DFT results

Formula	System	Theory	Remark	Result
a Si dangling bond (backed by three O) with added S near the interface of SiO2 on Si(110)	4.3 Å into the amorphous SiO2 from interface 2	r2SCAN	one site in one model; the site was built around H, so may be tight; a lower structure may be missing; not checked against measurements	passivation reaction energy (negative if exothermic) exchanging atoms with orthorhombic S8 (Fermi level at mid-gap of Si) -0.62 eV; passivation reaction energy (negative if exothermic) from H2S, releasing H2 (Fermi level at mid-gap of Si) -0.34 eV
oxygen vacancy with incorporated sulfur near the interface between amorphous HfO2 and the amorphous In2O3 beneath it	2.0 angstroms inside the HfO2 (amorphous) from interface 1	HSE06	one site in one model; a lower state of another sort isn't counted; a lower structure may be missing; includes a wider rearrangement of the stack; not checked against measurements	passivation reaction energy (negative if exothermic) exchanging atoms with orthorhombic S8 (Fermi level at mid-gap of amorphous In2O3) -3.62 eV; passivation reaction energy (negative if exothermic) from H2S, releasing H2 (Fermi level at mid-gap of amorphous In2O3) -3.20 eV
an O vacancy with added S near the interface of HfO2 on Si(001)	0.3 Å into the amorphous HfO2 from interface 1, the upper (001) face of Si against HfO2	HSE06	one site in one model; the defect moves or rebonds away from this site; a nearby site is lower; includes a wider rearrangement of the stack; not checked against measurements	passivation reaction energy (negative if exothermic) exchanging atoms with orthorhombic S8 (Fermi level at mid-gap of Si) -1.79 eV; passivation reaction energy (negative if exothermic) from H2S, releasing H2 (Fermi level at mid-gap of Si) -1.37 eV